Compound & System & Functional & Remark & Result \\
\hline
fluorinated rutile TiO$_{2}$(110) surface with 5.2 terminal and 5.2 bridging F atoms per nm² & etch step *TiF2 + HF(g) → *TiF2-F + H (on 1 O) (HF splitting its H-F bond), at a site where one Ti atom starts bonded to O at 1.86, O at 1.90, O at 1.90, O at 2.02, F at 1.97, F at 1.97 Å, 1.15 nm² cell & r2SCAN+rVV10 & sensitive to the slab's thickness; the surface is metastable, as it has a lower form & Ti-F separation at the saddle point (bond formed in the reaction) 2.01 Å; F-H separation at the saddle point (bond broken in the reaction) 1.21 Å; lower bound on the imaginary frequency of the transition state 549 cm-1 \\
hydroxylated α-cristobalite SiO$_{2}$(101) (4.9 OH/nm², single silanols) & etch step (*O)3Ti(OH) + HF(g) → (*O)3TiF + H2O(g) (HF replacing OH; Ti in place of the reacting Si atom), 1.63 nm² cell & r2SCAN+rVV10 & the saddle covers only a later part of the step & Ti-F distance at the transition state (a bond that the reaction forms) 1.79 Å; O-H distance at the transition state (a bond that the reaction forms) 0.96 Å; scissile F–H bond length in the transition structure 1.90 Å; scissile Ti–O bond length in the transition structure 3.03 Å \\